Simulation summary

La4ScAg in P4/mmm, #123 by r2SCAN → unscreened plasma frequency 3.17 eV, root mean square (RMS) electron velocity on the Fermi surface 3.74 ×10⁵ m/s, bulk resistivity × electron mean free path 19.1 ×10⁻¹⁶ Ω m², minimum plasma energy ħω_p 2.02 eV, maximum plasma frequency 3.61 eV, ρ_0λ along the best axis 14.9 ×10⁻¹⁶ Ω m²
NiPt5 in P4/mmm, #123 by r2SCAN → unscreened plasma frequency 7.10 eV, root mean square (RMS) electron velocity on the Fermi surface 5.22 ×10⁵ m/s, bulk resistivity × electron mean free path 5.97 ×10⁻¹⁶ Ω m², minimum plasma energy ħω_p 6.31 eV, maximum plasma frequency 7.46 eV, ρ_0λ along the best axis 5.50 ×10⁻¹⁶ Ω m²